According to HSE06, La2AgAs2O (C2/m) (-0.8% uniaxial strain along [001]) has a volume of 22.3 Å³/atom.
According to r²SCAN, ordered SnPbS₀.₅Se₁.₅ (P3m1, No. 156) (at 4.5 GPa) has a volume of 31.1 Å³/atom.